DFT results

Formula & Symmetry & Case & Functional & Remark & Result \\
\hline
baddeleyite (ZrO₂) & - & cobalt-on-zirconium substitution & r²SCAN with HSE06 band edges & a charge may not be stable; the carriers may be the host's own; this method missed its lab check & maximum stable charge state, q_max 3 e \\
the gas-phase ion-pair formation e⁻ + Zn(allyl)Cl → ZnCl⁻ + allyl⁺ + e⁻ & - & - & r²SCAN-D4//ωB97X-D3(BJ) & not checked against measurements & thermodynamic threshold (T = 0 K) 8.49 eV \\
complexation equilibrium [SnF₂(H₂O)₄]²⁺ + F⁻ ⇌ [SnF₃(H₂O)₃]⁺ + H₂O in water & - & - & ωB97M-V/C-PCM//B3LYP-D4 with no outer waters & the same calculation in ωB97M-V/SMD missed its lab check & log₁₀ K_bind (25 °C) 33.3 \\
oxygen vacancy in amorphous In–Zn–O (In:Zn = 1:1) & - & - & r²SCAN + transition-state theory & a learned potential made the glass; not checked against measurements & standard deviation among samples of the activation energy of the defect diffusivity D, charge +2, 100 to 400 °C 0.21 eV \\
O-deficient, Gd-doped monoclinic HfO₂ (P21/c), 6.25% of cation sites holding Gd and 1.56% of O sites empty for charge neutrality & - & in-plane cell vectors of the polar phase's (111) plane scaled by -1% biaxial strain, own orientation of lowest energy, one special quasi-random Hf₃₀Gd₂O₆₃ cell & r²SCAN+rVV10 & the monoclinic phase is strongly distorted & cell volume normalised by the number of cation sites 34.76 Å³; mean biaxial stress (tension positive) 0.7 GPa \\
P42/nmc tetragonal ZrO₂ containing 6.25% aluminum and 6.25% tantalum on the metal sites & - & in-plane cell vectors of the polar phase's (001) plane scaled by -2% biaxial strain, own orientation of lowest energy, one special quasi-random Zr₂₈Al₂Ta₂O₆₄ cell & DFT (LDA) & not checked against measurements & smallest of the three pseudocubic lattice parameters 4.877 Å; intermediate pseudocubic lattice parameter 5.059 Å; longest pseudocubic lattice parameter 5.103 Å \\
alpha-quartz SiO₂ & No. 154 & complex formed by an arsenic-on-silicon substitution and a boron-on-silicon substitution, energetically preferred configuration in each charge state & DFT-HSE06 & the supercell may bias an open shell's anisotropy; not checked against measurements & hydrostatic strain-induced shift in formation energy for charge state q = +1 at ΔV/V = -1.5%, with EF at the valence band maximum -71 meV; hydrostatic strain-induced shift in formation energy for charge state q = +1 at ΔV/V = +1.5%, with EF at the valence band maximum 76 meV; strain-induced shift in formation energy under -2% in-plane biaxial strain on (001), q = +1, EF = E_VBM -156 meV; strain-induced shift in formation energy under +2% in-plane biaxial strain on (001), q = +1, EF = E_VBM 184 meV; change in defect formation energy at -1% strain under uniaxial stress along [100] for charge state +1, most favorable orientation, Fermi level at the VBM -42 meV; change in defect formation energy at +1% strain under uniaxial stress along [100] for charge state +1, most favorable orientation, Fermi level at the VBM 48 meV \\
InP & F-43m & under a constant hydrostatic tension of 2 GPa, in shear on (111) along [11-2], other stresses relaxed, stress and strain counted from the hydrostatic state & DFT-r2SCAN & - & strain normal to the shear plane at 21% shear strain -0.3 %; strain normal to the shear plane at 24.5% shear strain -0.5 %; strain normal to the shear plane at 28% shear strain -0.7 %; strain normal to the shear plane at 31.5% shear strain -1.0 %; strain normal to the shear plane at 35% shear strain -1.4 %; strain normal to the shear plane at 38.5% shear strain -1.7 % \\